Computed values

1. TaNbCuAl3 [R3m, No. 160]: PET-OMAD-S (machine-learned potential) shear modulus (Hill average) 100.4 GPa, Young's modulus (Hill average) 245.4 GPa, elastic constant C11 276.8 GPa, elastic constant C12 71.56 GPa, elastic constant C13 80.34 GPa, elastic constant C33 307.8 GPa
2. HgBe3STe3 [Amm2]: r2SCAN+rVV10 hole mass (harmonic mean over directions) 0.266 m_e
3. ordered W0.5Mo0.5Si0.5Ge1.5 [Cm, No. 8], uniaxial strain ε = +0.5% along [100]: optB88-vdW density of states within about 0.2 eV of the Fermi level 0.205 states/eV per atom
4. In2GaAl3Sb6 [P-4m2, No. 115]: hybrid DFT (HSE06) calculated band gap 1.18 eV
5. Fr2CuAgO4 [Amm2, No. 38]: hybrid DFT (HSE06) lowest optical phonon at the zone centre (negative if imaginary) 38.76 cm⁻¹
6. In2SiGeO7 [Imma, No. 74]: DFT (r2SCAN) mean electronic relative permittivity 4.092, long-wavelength refractive index (mean over directions) 2.023
7. FrGe2F5 [I4/mmm, No. 139]: hybrid DFT (HSE06) calculated band gap 3.85 eV
8. Cu4ZrS4 [I-42m, No. 121], +1.6% (110) biaxial strain, out-of-plane dimension fixed: hybrid DFT (HSE06) calculated smallest direct gap 2.925 eV
9. BeZnSe2 [Pna21, No. 33]: DFT (PBEsol) (remark: without LO-TO splitting) highest zone-center phonon 518 cm-1
10. TiAu2Cu [P4/mmm]: DFT (r2SCAN) formation energy -0.29 eV/atom
11. FeSc3N [Pm-3m, No. 221]: DFT (LDA) density of states within about 0.2 eV of the Fermi level 0.998 states/eV per atom, spin polarisation near the Fermi level -6.65 %, largest spin moment on one atom 1.808 μB
12. ordered CsCuClI0.5Br0.5 [Amm2, No. 38], uniaxial strain ε = +4.5% along [001]: hybrid DFT (HSE06) longest distance from Cs to its first shell of neighbours 3.519 Å, mean transverse strain -1.383 %